Simulation summary

Crystal & Symmetry & Case & Method & Surface energy [J/m2] \\
\hline
HfGeO$_{4}$ & Cmmm, #65 & (010) facet, 13.3 Å film & PBEsol & 1.19 \\
ZrTaC$_{2}$ & P4/nmm, #129 & (100) facet, 8.0 Å film & r2SCAN & 3.30 \\